formula	symmetry	system	theory	E_form [eV]
BiSO	I4/mmm, No. 139	neutral O vacancy defect, 30-atom cell, from the pure elements	PBEsol	3.3